With r2SCAN+rVV10, we obtain for Pnma GdGaO3(100) on F-43m BN(110) a work of separation of 1.54 J/m², a shortest distance across of 1.54 Å and an interface dipole of -2.52 eV. Calculations on V5B6 (111) (space group Pmma) with r2SCAN yield a surface energy of 3.32 J/m2. With r2SCAN+rVV10, we obtain for the cubic VN(100)/L21 Co2FeAl(100) interface a work of separation of 4.92 J/m², a shortest distance across of 1.91 Å and a contact potential of -0.353 eV. With HSE06+SOC, we obtain for GaN/Al0.25Ga0.75N on AlN(0001) (remark: this method failed a lab check: barrier for holes) a hole barrier from the first layer into the second of 0.234 eV. Calculations on the L10 MnPt(110)/orthorhombic SrV2O6(100) interface with r2SCAN+rVV10 (remark: this method failed a lab check: work of separation) yield a work of separation of 1.03 J/m². With r2SCAN with HSE06 band edges, we obtain for the interface between PdSi and InAs(110) (remark: this method failed a lab check: a barrier's change between two contacts on one III–V crystal; this method failed a lab check: a barrier's change between two nitrides or other such compounds on Si or Ge) an electron barrier of -0.457 eV and a hole barrier of 0.707 eV. Calculations on the fcc Ag(111)/cubic CdF2(111) interface with r2SCAN+rVV10 (remark: this method failed a lab check: work of separation) yield a work of separation of 0.732 J/m². With HSE06+SOC, we obtain for a Si1−xGex (x = 0.5)/Si heterostructure (substrate: Si0.75Ge0.25(001)) an electron barrier from the first layer into the second of -0.338 eV, a hole barrier from the first layer into the second of 0.397 eV, a computed first layer's gap of 0.902 eV and a computed second layer's gap of 0.961 eV. Experiment gives the interface of Si with Si0.5Ge0.5 a conduction band offset of 185 meV (Si0.5Ge0.5's edge is the higher, film, 298 K, strain-symmetrized superlattice, I-V transport) and a valence band offset of 240 meV (Si0.5Ge0.5's edge is the higher, film, strained, on Si0.75Ge0.25 buffer, error 60 meV, in situ x-ray photoemission). With r2SCAN+rVV10 with HSE06 band edges, we obtain for tetragonal BaTiO3(110) on a cubic GaAs(110) substrate a valence offset (film less substrate) of -3.26 eV and a conduction offset (film less substrate) of -1.28 eV. With G₀W₀@r2SCAN (with r2SCAN's spin-orbit coupling added), we obtain for A-type Y2O3 a computed least direct gap by G0W0 with spin-orbit coupling of 6.51 eV and a computed excess of the least direct gap over the band gap by G0W0 with spin-orbit coupling of 0.18 eV. Calculations on V3Cr (space group R-3m) with r2SCAN yield a formation energy of 0.01 eV/atom. With r2SCAN+rVV10, we obtain for P-6m2 NbN(10-10) on Fm-3m Li2Se(111), fit 2 a shortest distance across of 2.14 Å and an interface dipole of 0.942 eV. With r2SCAN, we obtain for olivine-type Cd2GeO4 (space group Pnma) a magnetic moment of 0.00 μB/atom. With r2SCAN+rVV10 with HSE06 band edges, we obtain for cubic GaP(110) on an orthorhombic SrH2(100) substrate a valence offset (film less substrate) of 1.75 eV and a conduction offset (film less substrate) of -0.245 eV. Calculations on Zr6Re6AlSi5 (space group P-6) (partner: Zn(0001)) with r2SCAN+rVV10 yield a work of adhesion to Zn(0001) by r2SCAN+rVV10 of 3.60 J/m² and a wetting ratio with Zn(0001) by r2SCAN+rVV10 of 3.03. Calculations on the rhombohedral AlF3(10-14)/zircon-type CaCrO4(101) interface with r2SCAN+rVV10 yield a work of separation of 1.37 J/m², a shortest distance across of 1.87 Å and an interface dipole of 2.52 eV. Calculations on the cubic Li3Sb(110)/tetragonal Ca4Sb2O(001) interface, lattice match 2 with r2SCAN+rVV10 yield a work of separation of 0.563 J/m², a shortest distance across of 2.68 Å and an interface dipole of 0.711 eV. With r2SCAN+rVV10, we obtain for the monoclinic LaNbO4(110)/hexagonal CdS(11-20) interface a work of separation of 0.669 J/m², a shortest distance across of 2.19 Å and an interface dipole of -1.14 eV. Calculations on the cubic LiBr(110)/tetragonal CuGaSe2(110) interface with r2SCAN+rVV10 yield a work of separation of 0.599 J/m², a shortest distance across of 2.54 Å and an interface dipole of -0.764 eV. With r2SCAN+rVV10 with HSE06 band edges, we obtain for a ZrSSe/SiH heterobilayer (remark: unreliable, as it has next to no gap; this method failed a lab check: barrier for holes) a hole barrier from the lower sheet into the upper of 0.764 eV. Calculations on the monoclinic Nb6C5(11-1)/cubic SrS(100) interface with r2SCAN+rVV10 yield a shortest distance across of 2.64 Å and an interface dipole of 1.81 eV. With r2SCAN+rVV10, we obtain for the cubic CaO(100)/monoclinic Zn3Mo2O9(101) interface a work of separation of 0.852 J/m², a shortest distance across of 1.94 Å and an interface dipole of -1.71 eV. Calculations on In0.625Al0.3125Ga0.0625As/GaAs0.0625Sb0.9375 on InP(001) with HSE06+SOC yield an electron barrier from the first layer into the second of 0.600 eV, a hole barrier from the first layer into the second of -0.942 eV, a computed first layer's gap of 1.03 eV and a computed second layer's gap of 0.688 eV. With r2SCAN+rVV10, we obtain for Cmcm YGe3(010) on Fm-3m MgO(100), fit 2 (remark: this method failed a lab check: work of separation) a work of separation of 0.584 J/m².